{"formula": "LaSb2O4Cl", "sg": "P4/mmm, no. 123", "xc": "r²SCAN", "net magnetic moment μ [μB per atom]": 0.00}
{"formula": "SnSiN2", "sg": "Cmce, no. 64", "xc": "r²SCAN", "net magnetic moment μ [μB per atom]": 0.00}